Calculated properties

LaOBiTe2 in Cmme was studied in PBEsol, where its lattice constant a equals 5.999 Å, its lattice constant b equals 6.009 Å and its lattice constant c equals 15.79 Å.
Within PBEsol, In5AlSb6 in Pmm2 is found to have a lattice constant a of 4.567 Å, a lattice constant b of 13.73 Å and a lattice constant c of 6.443 Å.